scalar-relativistic r2SCAN gives the Y–Ru pair (neutral atoms, isolated) (lowest electronic state found) an E_HOMO at R = 0.3 Å of -2.63 eV, an E_HOMO at R = 0.35 Å of -2.67 eV, an E_HOMO at R = 0.4 Å of -2.36 eV, an E_HOMO at R = 0.45 Å of -2.47 eV, an E_HOMO at R = 0.5 Å of -3.05 eV and an E_HOMO at R = 0.6 Å of -2.46 eV.
scalar-relativistic r2SCAN gives an isolated pair of neutral Zn atoms (lowest electronic state found) an E_HOMO at R = 0.25 Å of -6.59 eV, an E_HOMO at R = 0.3 Å of -5.99 eV, an E_HOMO at R = 0.35 Å of -3.53 eV, an E_HOMO at R = 0.4 Å of -2.87 eV, an E_HOMO at R = 0.45 Å of -2.22 eV and an E_HOMO at R = 0.5 Å of -2.36 eV.
scalar-relativistic r2SCAN gives the S–Ba pair (neutral atoms, isolated) (lowest electronic state found) an E_HOMO at R = 1.2 Å of -1.68 eV, an E_HOMO at R = 1.3 Å of -2.54 eV, an E_HOMO at R = 1.4 Å of -2.64 eV, an E_HOMO at R = 1.5 Å of -2.57 eV, an E_HOMO at R = 1.6 Å of -2.58 eV and an E_HOMO at R = 1.8 Å of -2.86 eV.
scalar-relativistic r2SCAN gives the Ni–Nb pair (neutral atoms, isolated) (lowest electronic state found) an E_HOMO at R = 0.6 Å of -3.70 eV, an E_HOMO at R = 0.7 Å of -4.05 eV, an E_HOMO at R = 0.8 Å of -4.08 eV, an E_HOMO at R = 0.9 Å of -4.17 eV, an E_HOMO at R = 1 Å of -4.24 eV and an E_HOMO at R = 1.1 Å of -3.57 eV.